DFT results

Compound & Case & Functional & Remark & Substitution energy E_sub [eV] \\
\hline
Cu3Au-type VIr3 & Hf(V), 1 in 8 & optB86b-vdW & doubtful: it includes the strain energy of another functional's geometry & -1.31 \\